Computed values

Crystal; Space group; Case; Theory; Remark; Result
TMS-functionalized α-cristobalite SiO2(101) with 2.4 O-TMS and 2.4 OH per nm²; -; "N atom (in a molecule with no bond to the surface; bonded to 2 H and N; accepting an H bond from O) of intact adsorbed N2H4, coverage 0.61 × 10¹⁴ cm⁻²"; r2SCAN+rVV10; one of several forms of this termination; "d_min(N–H) 1.01 Å; longest N–H bond length 1.02 Å; nitrogen–nitrogen bond length 1.44 Å; H···acceptor distance of the hydrogen bond accepted from O 1.64 Å; height h above the top non-H atom of the adsorbate-free slab -1.9 Å"
Si; Fd-3m; interstitial Ni at the 90° Shockley partial, Burgers vector 1/6⟨112⟩, line along ⟨110⟩, glide plane (111), core structure: glide set, with the single-period reconstruction, one defect per 15.4 Å of line; HSE06 on r2SCAN geometries; not checked against measurements; "thermodynamically stable defect charge state at the core, midgap Fermi level 0.00 e; lowest-formation-energy charge state in the bulk crystal, EF at midgap 0.00 e"
W on Ga's site with added H near the interface of amorphous Al2O3 on β-Ga2O3(-201); -; 7.0 Å into β-Ga2O3 from interface 1; r2SCAN; "one site in one model; the passivant doesn't stay bonded at the defect; not checked against measurements"; passivation reaction energy (negative if exothermic) exchanging atoms with H2 molecules (Fermi level at mid-gap of β-Ga2O3) 0.18 eV
amorphous In-Ga-Zn oxide (In:Ga:Zn = 1:1:4); -; O atom (bonded to 1 In and 2 Zn at 1.92 to 2.06 Å), defect-free, quenched sample 5; r2SCAN with semicore states; "such values missed their lab check; a learned potential made the glass"; C_Q(¹⁷O) 3.81 MHz
wurtzite GaN; #186; lithium–aluminum complex (Li_i–Al_Ga), charge +1, atom: Al with 4 N at 1.89 to 1.92 Å, part of the defect; HSE06 ΔSCF on r2SCAN geometries; such values missed their lab check, which had only other elements; Al 2p binding energy minus that of aluminum substituting for gallium in charge state 0 0.45 eV
second transition state in the aqueous cleavage of the Si-H bond of Si(GeH3)3-H (a cluster model of SiGe) by F⁻ with NH4⁺; -; "3 further explicit waters, etchant at 1 mol/L, its parts already together, associative path; at this point: Si-H breaks and H transfer"; ωB97M-V/SMD//B3LYP-D4; -; "Wiberg bond index of the Si–H bond to the leaving group 0.26; IAO net charge q(Si) of the central atom 0.52 e; IAO partial charge of the leaving hydrogen atom -0.23 e"
zinc-blende GaAs; -; vacancy–sulfur complex (Vac_As–S_As), total spin moment of 1 μB in the +1 charge state and 0 μB in the 0 charge state; HISS; "one charge is never the lowest (negative U); one vibration describes it poorly; such values missed their lab check"; "effective phonon energy ħΩ in charge state +1, along the +1/0 configuration coordinate 9 meV; Huang–Rhys factor in charge state 0, starting from the geometry of charge state +1 39; effective phonon energy ħΩ in charge state 0, along the +1/0 configuration coordinate 11 meV; FWHM at 0 K of the luminescence from electron capture by a centre of charge +1 0.08 eV"
oxidation of the Ge–Si bond in the SiGe cluster model GeH(SiH3)(OH)-SiH3 by ClO⁻ in water; -; 3 extra explicit H2O, [etchant] = 1 M, one-step oxidation, not the lowest path found; ωB97M-V/SMD//B3LYP-D4; "this method missed its lab check; only the oxidant's O transfer was searched, and its Cl transfer may be much faster; ωB97M-V's barriers for Ge and SiGe are far above those from measured etch rates"; ΔG‡ at 25 °C (maximum rise in G from the reactants or any prior minimum) 51.7 kJ/mol
subsurface F interstitial at the Si-terminated IrSi(011) surface; -; lattice setting b < a < c, 1.3 × 10¹⁴ F atoms/cm², most stable site at depth 2.15–4.3 Å; rev-vdW-DF2; a whole plane shifted sideways, so it may depend on the slab's size; "maximum displacement of the host atoms 0.74 Å; E_strain(host) 2.22 eV"
gaseous SbCl2(NiPr2); -; name: dichloro(diisopropylamido)antimony; binary-encounter-Bethe (BEB) theory on Hartree-Fock orbitals with an ωB97M-V threshold; not checked against measurements; "electron-impact total ionization cross section (TICS) at 70 eV 27.6 Å²; electron-impact total ionization cross section (TICS) at 100 eV 26.7 Å²; electron-impact total ionization cross section (TICS) at 200 eV 21.0 Å²; electron-impact total ionization cross section (TICS) at 500 eV 12.2 Å²; electron-impact total ionization cross section (TICS) at 1000 eV 7.33 Å²"
hexagonal wurtzite ZnO with 2.08% anion-site Se doping; -; homogeneous ferroelectric switching via the layered hexagonal (h-BN-like) state, Zn48O47Se supercell, zero external stress; PBEsol; "the same calculation in r2SCAN+rVV10 missed its lab check; real films switch at far lower fields"; "intrinsic coercive field from max. dE/dP along the path, forward switching 19.6 MV/cm; intrinsic coercive field for backward switching, from the steepest slope of the energy path 19.7 MV/cm"
a rearranged form of amorphous Si3N4 with F and NH, after adsorbing 3.4 HF per nm²; -; 1.16 nm² cell; r2SCAN+rVV10; "a rebuilt layer, which a real surface needn't reach; from a provisional projection; one patch of a glass that a learned potential made"; "⟨ICOHP⟩ of intact N–Si back bonds, before modification, surface N sites taking up 1 added H -7.86 eV; mean ICOHP of remaining nitrogen–silicon back bonds after the modification at surface N attached to 1 added H -8.34 eV"
bare (111)-oriented aluminum surface; -; ordered monolayer of the alcohol C10H5F17O (R-OH → RO* + ½ H2, R = 1H,1H,2H,2H-perfluorodecyl), molecules packed at 2.9 per nm², 1 to a cell; rev-vdW-DF2; not checked against measurements; work function of the surface without the monolayer 4.24 eV
indium gallium oxide (amorphous, 1 In per 5 Ga); -; "O atom (bonded to 1 In and 2 Ga; 2.32 Å from the defect) at an O vacancy holding one H (charge +1; as H on metal; the missing O was bonded to 3 Ga; nearest metals Ga at 1.7 Å, Ga at 2.1 Å, Ga at 2.2 Å, Ga at 3.4 Å and Ga at 3.6 Å)"; LAK on r2SCAN geometries; "such values missed their lab check; a learned potential made the glass; the structure isn't a minimum in HSE06"; C_Q(¹⁷O) 5.48 MHz
HfS2 (P-3m1) with N on 5.56% of the S sites (1.7×10²¹ cm⁻³); -; bulk layered crystal, periodic array of neutral dopants, at the undoped r2SCAN+rVV10 lattice, no spin-orbit coupling; r2SCAN on r2SCAN+rVV10 geometries; not checked against measurements; hole–dopant scattering potential (rms matrix element × cell volume) for states 0.76 Å⁻¹ apart and 0.24 eV from the band edge 26 eV Å³
the aqueous oxidation of the Si-Ge bond of SiH2(GeH3)-GeH3 (a cluster model of SiGe) by HO2⁻; -; no further explicit waters, etchant at 1 mol/L, multistep oxidation; r2SCAN-D4/SMD//B3LYP-D4; "this method missed its lab check; no saddle was found, so a constrained structure stands in for it; with so few waters the separated reactants lie too high, so the etchant seems too reactive"; ΔG‡(TS1) vs. separated reactants (Si–O formation, 25 °C) 26.1 kJ/mol
glassy Na2Si2O5; -; one N2 molecule, at one cell's bottleneck, in a ring of 2 Na, 3 Si and 5 O atoms, centred 1.27 Å from the nearest atom of the undisturbed glass, closest contact N to Na 2.46 Å; rev-vdW-DF2 on r2SCAN+rVV10 geometries; "not checked against measurements; a learned potential made the glass; bonds of the glass change; a lower path may be missing"; "permeation barrier (highest point on the lowest-barrier path through the glass, relative to the free gas) 1.53 eV; migration energy Em (deepest site to the peak of the lowest-barrier path across the glass) 1.12 eV"
zinc-blende CdTe; F-43m; P on Te's site next to interstitial H, charge 0; r2SCAN; such values missed their lab check, which had only other elements; "Cd 3d binding-energy shift from the defect-free crystal in the initial-state approximation (average of 3 atoms 2.8 Å from the defect center) -0.17 eV; initial-state Cd 3d BE shift vs. pristine bulk (one atom, 3.1 Å from defect center) 0.41 eV; Te 3d binding-energy shift from the defect-free crystal in the initial-state approximation (average of 3 atoms 4.4 Å from the defect center) 0.15 eV; Te 3d binding-energy shift from the defect-free crystal in the initial-state approximation (average of 4 atoms 4.6 Å from the defect center) -0.03 eV; Te 3d binding-energy shift from the defect-free crystal in the initial-state approximation (average of 3 atoms 4.9 Å from the defect center) -0.09 eV"
gallium zinc oxide (amorphous, 1 Ga per 2 Zn); -; "Zn atom (neighbours O at 1.92, 1.95 and 2.06 Å; H at 1.59 Å; nearest metal Zn at 2.82 Å; 1.59 Å from the defect) at interstitial H (charge -1; as H on metal; nearest metals Zn at 1.6 Å, Zn at 1.7 Å, Ga at 2.5 Å, Zn at 2.9 Å and Zn at 2.9 Å)"; LAK ΔSCF on r2SCAN geometries; "not checked against measurements; a learned potential made the glass; usually not the lowest form at this charge; includes a lasting rearrangement of the glass; without the cell's charged background, about 0.2 eV higher per unit of positive charge"; core-electron binding energy shift ΔCEBE of Zn 2p from the Zn mean in the defect-free film -0.21 eV
reaction Ru(dmpd)2* → Ru(CH3C(CH)CHC(CH2)CH3)(dmpd)* + H* on Ru(10-15) precovered with 5.9 O per nm²; -; 1.69 nm² cell, dmpd: 2,4-dimethylpentadienyl; harmonic transition-state theory on r2SCAN+rVV10//rev-vdW-DF2; "the same calculation in rev-vdW-DF2 missed its lab check on clean surfaces' barriers; the layer rearranges into a higher form than its reference, and a lower one may exist; the search may have missed a lower arrangement of the layer; may be too fast, as any rise to the separated fragments isn't counted"; "log10(kf/s⁻¹) at 200 °C 9.4; log10(kf/s⁻¹) at 300 °C 10.0; log10(kf/s⁻¹) at 400 °C 10.5; log10 of the unblocked reaction probability per gas-surface encounter at 300 °C (no blocking by the layer) 0.0"
gas-phase reaction SiCl(CH3)3 + SiF(OSiH3)3 → SiF(CH3)3 + SiCl(OSiH3)3; -; "second reactant: a molecular model of a fluoride; surface modeled: silica"; ωB97M-V//ωB97X-D3(BJ); not checked against measurements; "molar Gibbs energy change on reaction at 100 °C and a pressure of 1 bar 8.1 kJ/mol; molar Gibbs energy change on reaction at 200 °C and a pressure of 1 bar 7.7 kJ/mol; molar Gibbs energy change on reaction at 300 °C and a pressure of 1 bar 7.5 kJ/mol; molar Gibbs energy change on reaction at 400 °C and a pressure of 1 bar 7.3 kJ/mol"
Ti-O bond breaking by HF2⁻(aq) in TiO2 modeled as a TiF3-OTi(OH)3 cluster; -; extra explicit waters: 3, etchant: 1 M, path: new group binds to the metal first; B3LYP-D4/C-PCM; "this method missed its lab check; the metal has fewer neighbors than in many solids, so may react far more easily than its film; the metal may hold too few waters; ωB97M-V's barriers on metals are below measured ones; forms with a further bridge, which can be much lower, were left out"; Gibbs free energy increase at 25 °C between the two points that define the ωB97M-V barrier 42.2 kJ/mol
indium zinc oxide (amorphous, 2 In per 1 Zn); -; "O atom (bonded to 2 In and 2 Zn; 2.52 Å from the defect) at an O vacancy holding one H (charge -1; as H on metal; the missing O was bonded to 3 In and 1 Zn; nearest metals In at 1.9 Å, In at 2.1 Å, In at 2.6 Å, Zn at 2.7 Å and In at 2.9 Å)"; r2SCAN; "not checked against measurements; a learned potential made the glass; it may ionize in a larger cell; metals trap two of the electrons, and in HSE06 such forms are almost never as stable as charge +1; without the cell's charged background, about 0.2 eV higher per unit of positive charge; with the core hole its sign may differ"; "initial-state O 1s core-level binding energy shift relative to the O average in the defect-free film -0.23 eV; O 1s binding energy shift in the initial-state approximation, relative to the same atom without the defect -0.74 eV"
arsenic dangling bond with three Ga neighbours plus an added H atom, near the interface of a HfO2 on GaAs(110) stack; -; 1.1 Å into GaAs from interface 2, bottom GaAs (110) face / HfO2; HISS; "one site in one model; one charge is only metastable; a lower structure may be missing; a nearby site is lower; a lower state of another sort isn't counted; includes a wider rearrangement of the stack; its depth differs with its charge; the same calculation in HSE06 missed its lab check"; thermodynamic charge-state transition energy (0/-2) from the valence band top of GaAs 1.74 eV
amorphous indium gallium zinc oxide with an atomic ratio of In:Ga:Zn = 2:1:2; -; "O atom (neighbours Ga at 1.84 Å (which has 4 O), Zn at 1.87 Å (3 O), Zn at 1.91 Å (4 O); 3.33 Å from the defect) at an O vacancy (charge 0; the missing O was bonded to 2 In and 1 Zn; nearest metals In at 1.9 Å, Zn at 2.3 Å, Zn at 2.6 Å, In at 2.7 Å and Zn at 3.2 Å), spectral broadening 1 eV, measured ZnO peak used as the energy calibration standard"; r2SCAN with half a core hole; "such values missed their lab check; a learned potential made the glass; it may ionize in a larger cell"; "photon energy of the 5th of 6 absorption maxima at the oxygen K edge 543.0 eV; photon energy of the 6th of 6 absorption maxima at the oxygen K edge 546.6 eV"
bilayer of MoSiGeN4 (N-Ge-N-Mo-N-Si-N from the bottom) on MoSiGeN4 (N-Si-N-Mo-N-Ge-N from the bottom) midway between AbBcBbA BcCaCcB and AbBcBbA CaAbAaC stacking; -; atomic planes listed from the bottom, A/B/C for anions and a/b/c for cations; optB86b-vdW; not checked against measurements; "E_rel vs. AbBcBbA BcCaCcB stacking 12.75 meV per unit cell; perpendicular distance between facing atomic planes of neighbouring layers 2.961 Å"
indium zinc oxide (amorphous, 5 In per 1 Zn); -; O atom (neighbours In at 2.11 Å (which has 5 O), In at 2.16 Å (6 O), In at 2.31 Å (6 O), In at 2.36 Å (6 O)), sample 3, generated by quenching, no defect introduced, smeared by 1 eV, energy axis anchored to the peak position measured for ZnO; r2SCAN with a full core hole; "such values missed their lab check; a learned potential made the glass"; "O K-edge onset energy (σ = 0.25 Mb) 531.43 eV; centre of gravity of the oxygen K-edge X-ray absorption spectrum over 528–548 eV 538.06 eV; O K-edge NEXAFS peak position (1st of 3) 533.8 eV; position of the 2nd of 3 oxygen K-edge absorption peaks 538.4 eV; energy position of peak 3 of 3 in the O K-edge absorption spectrum 543.9 eV"
Sb2Te3; -; knocked-on antimony atom, tetradymite-type (R-3m), 6-fold Te coordination of the PKA, 140 atoms, 0 K, r2SCAN+rVV10 lattice constants, PKA direction [-1 0.39 0.61 0.14] in four-index hexagonal notation, 19° from the nearest PKA→neighbour bond vector, passing 1.0 Å from the Te atom 2.8 Å along its path, one run with E_PKA = 20.6 eV; r2SCAN molecular dynamics; -; "elapsed time t at peak PE 244.5 fs; distance between the recoiling atom and its original site at the time of maximum PE 3.44 Å; Sb–Sb distance of closest approach in the simulation cell 2.67 Å; closest approach between any antimony atom and any tellurium atom in the cell 1.97 Å; Te–Te distance of closest approach in the simulation cell 2.13 Å"
wet-chemical scission of the titanium silicate model compound TiF3–OSi(OH)3 at its Ti–O bond by aqueous H2O2 along a pathway that conserves the O–O bond; -; extra explicit waters: 3, etchant: 1 M, path: new group binds to the metal first; ωB97M-V/C-PCM//B3LYP-D4; "this method missed its lab check; the change with temperature is unreliable; the metal has fewer neighbors than in many solids, so may react far more easily than its film; the metal may hold too few waters; ωB97M-V's barriers on metals are below measured ones; forms with a further bridge, which can be much lower, were left out"; log10 of the Eyring rate constant per bond (s⁻¹) at 80 °C and 1 M etchant 5.8
amorphous In-Zn oxide (In:Zn = 1:5); -; "Zn atom (neighbours O at 1.95, 1.98 and 2.05 Å; H at 1.57 Å; nearest metal Zn at 2.63 Å; 1.57 Å from the defect) at an O vacancy with one H 2.2 Å away (charge -1; as H on metal; the missing O was bonded to 4 Zn; the metals nearest to the vacant site are Zn at 1.6 Å, Zn at 1.6 Å, Zn at 1.9 Å, Zn at 2.3 Å and Zn at 3.4 Å)"; r2SCAN; "such values missed their lab check; a learned potential made the glass; it may ionize in a larger cell; metals trap two of the electrons, and in HSE06 such forms are almost never as stable as charge +1"; "C_Q(⁶⁷Zn) 23.8 MHz; quadrupole asymmetry parameter η 0.36"
amorphous In-Ga oxide (In:Ga = 1:2); -; "O atom (bonded to 1 In and 2 Ga; 3.84 Å from the defect) at an O vacancy holding two H (charge +2; as one H on metal and a hydroxyl; the missing O was bonded to 2 Ga; nearest metals Ga at 1.8 Å, Ga at 2.0 Å, Ga at 2.7 Å, In at 3.3 Å and In at 3.5 Å)"; r2SCAN; "such values missed their lab check; a learned potential made the glass"; "C_Q(¹⁷O) 5.25 MHz; quadrupole asymmetry parameter η 0.53"
Ti(CH3)Cl3(ad) + H(ad) → Ti(CH3)Cl2(ad) + HCl(ad) on TiSi2(021) (C49 phase, Si termination, a < c < b); -; -; optB88-vdW//rev-vdW-DF2; "this method puts whole depositions too far uphill; an adsorbed state has a lower form, perhaps behind a barrier; the surface itself rearranges"; ΔEr (each adsorbed species calculated separately) 0.35 eV